crystal & symmetry & system & method & remark & result \\
\hline
Sc3ZnAl2 & P4/mmm & Ga substituting for Zn, 1 in 4 & HSE06 & doubtful & substitution energy E$_{sub}$ -0.5 eV \\
MgTiPd14 & P4/mmm & neutral Mg-on-Pd antisite (site 4 of 5), 32-atom cell, from the pure elements & r²SCAN & - & defect formation energy -1.0 eV \\
Ag$_4$Cu(101) surface & I4/m & 10.0 Å thick film & PBEsol & - & computed E$_{gap}$ 0.0 eV \\
MgAg8In2 & C2/m & (100) surface, 13.9 Å film & PBEsol & - & workfunction 4.2 eV \\